crystal; symmetry; method; result; experimental value
Li2AuP; Cmcm; r²SCAN+rVV10; "density ρ 6.12 g/cm^3; decomposition energy (negative if stable) 10 meV per atom; cohesive energy E_c 3.26 eV atom⁻¹; D(E_F) 0.02 per eV per atom"; -
calcium cyanamide (CaCN2); R-3m; r2SCAN; "density ρ 2.30 g/cm^3; decomposition energy (negative if stable) -453 meV per atom; cohesive energy E_c 5.84 eV atom⁻¹"; density = 2.29 g/cm³ (given as specific gravity)
SrLaTl2; Fm-3m; PBE; "density ρ 7.97 g/cm^3; decomposition energy (negative if stable) 24 meV per atom; cohesive energy E_c 2.87 eV atom⁻¹; D(E_F) 0.93 per eV per atom"; -
CsLi4Cl5; Amm2; r2SCAN; "density ρ 2.40 g/cm^3; decomposition energy (negative if stable) 11 meV per atom; cohesive energy E_c 3.45 eV atom⁻¹"; -